Calculated properties

We ran HSE06 on rhombohedral Ca<sub>2</sub>AuP (R3m, No. 160) and found that its energy of formation is -0.9 eV per atom.
When post-perovskite MnGeO<sub>3</sub> is calculated with vdW-DF-cx (remark: not the ground state), the net moment is 1.0 μB per atom.
When tetragonal InTe (I4/mcm, No. 140) ([001] axis strained uniaxially by +0.8%) is calculated with PET-OMat-S (machine-learned potential), the energy relative to the unstrained cell is 0.264 meV/atom and the uniaxial stress, positive in tension is 0.308 GPa.
When Sc2ZrNiCu2Al3 (Amm2) (+2.25% biaxial strain in the (100) plane) is calculated with r²SCAN, the lattice constant a is 3.433 Å, the lattice constant b is 12.25 Å, the lattice constant c is 7.014 Å, the density is 5.041 g/cm³, the mean distance to the nearest neighbour is 2.599 Å and the shortest distance from Sc to its first shell of neighbours is 2.738 Å.